[TASK] ordered Sn₀.₅Ge₀.₅O₂ (I4̄m2, #119), -2.4% biaxial strain in (001), no Poisson relaxation: computed smallest direct gap = 4.043 eV
[PBEsol] LaPtZn (P-6m2): formation energy = -0.8 eV/atom
[r²SCAN] HISSr (P6₃mc, #186): lowest optical phonon at the zone centre (negative if imaginary) = 39.25 cm⁻¹
[LDA] Cu₂LiS₃SeV (Cm, #8) (remark: doubtful): static dielectric constant = 7
[PBEsol] LN-type O₃TiZn, under uniaxial strain of -4.5% in the [0001] direction, other dimensions fixed: static dielectric constant = 39; vs experiment: unstrained O3TiZn (R-3): static permittivity 19 (ceramic, at 10 GHz)
[LDA] Cu₄HfPt (F4̄3m, #216) (remark: doubtful: it includes the strain energy of another functional's geometry): formation energy = -0.4 eV/atom
[MS0] half-Heusler BiRhZr: hole mass (harmonic mean over directions) = 0.347 m_e
[LDA] CMgTa₃ (Pm3̄m, #221) (remark: without LO-TO splitting): highest zone-center phonon frequency = 692 cm-1
[HSE06] Au₂CoIn₂ (P3m1, #156): computed band gap = 0.0 eV
[r²SCAN] SrCa3O4 (Pm-3m), +2% biaxial strain in the (001) plane: volume = 15 Å³/atom
[r²SCAN] NiPdPt₂V₂ (Pmm2, #25): density of states within about 0.4 eV of the Fermi level = 0.750 states/eV per atom, highest zone-centre vibration of the computed cell = 266.6 cm⁻¹, energy of mixing from V2Pt3Pd and V2Ni3Pd in the Pmm2 structure = -19.24 meV/atom
[HSE06] B₂Nb₄SnTe (P6̄m2, #187), -1.2% [112̄0] uniaxial strain: computed band gap = 0.0 eV
[r²SCAN] Mg3Mn3Se4Te2 (P3m1) (remark: not the ground state): net magnetic moment = 1.2 μB/atom
[MS0] BaHSI (P63mc) (remark: doubtful): hole mass (harmonic mean over directions) = 4.513 m_e
[r²SCAN] ordered Mg₀.₄Hg₀.₄Zn₀.₂S (R3m, #160), -1.5% equibiaxial strain in (112̄0): lowest optical phonon at the zone centre (negative if imaginary) = 16.84 cm⁻¹
[BLYP] omeiite (As₂Os) (Pnnm, #58) (remark: doubtful: it includes the strain energy of another functional's geometry): formation energy = 0.0 eV/atom
[rSCAN] AuInZr (Cmcm, #63) (remark: doubtful: it includes the strain energy of another functional's geometry): energy relative to the F-43m structure = 105.7 meV/atom
[r²SCAN] SeTe (C2, #5): computed band gap = 0.3 eV; vs experiment: Se0.5Te0.5 (alloy, P3121): optical gap 0.75 eV (approximate, nominal composition, optical absorption)
[GFN1-xTB (tight binding)] CaO₅Ti₂ (Pmmn, #59) (remark: doubtful: it relaxed to a cell whose proportions differ from the given one's by over 8%): volume = 10 Å³/atom
[PET-OMAD-S (machine-learned potential)] orthorhombic CuO₂Sr, -3% equibiaxial strain in (010): lowest optical phonon at the zone centre (negative if imaginary) = 79.30 cm⁻¹
[revTPSS] PtRhTa (P6₃/mmc, #194): density of states within about 0.2 eV of the Fermi level = 0.462 states/eV per atom
[PBEsol] BiCsNa₂ (Pmmn, #59): bulk modulus = 11 GPa
[SCAN+rVV10] Mg2Cd2HgSeTe4 (Cm), -2% biaxial strain in the (010) plane: volume = 32 Å³/atom
[HSE06] CdCuY (I4mm, #107): elastic Debye temperature = 253.9 K